First-principles data

Formula  Case  Theory  Remark  Energy of the final state relative to the neutral passivated site alone and a hole at the valence edge of 4H-SiC [eV]
Si3≡C• dangling bond near the SiO$_2$/4H-SiC polar-face interfaces, model 3  0.7 Å into the 4H-SiC from interface 2, the C face, (000-1), of 4H-SiC against SiO2, total charge +1, reaction: C-H → bare C + H in a nearby bond  r2SCAN  one path at one site in one model; the bonds that change differ from those named; the products have a lower arrangement; the same calculation in HSE06 missed its lab check  2.75